compound  system  theory  remark  average Cl–Al ICOHP of added Cl bonded to 1 Al [eV]  ICOBI-derived mean bond order of Cl–Al bonds formed by added Cl having 1 Al in the first coordination shell
AlN(0001) (initially 0.75 ML NH2 + 0.25 ML NH3 filling the Al top sites) with 1.0 Cl atoms per nm² in place of NH2  lateral cell area of 1.00 nm²  r2SCAN+rVV10  from a provisional projection; the polar slab has an unscreened field  -5.71  0.64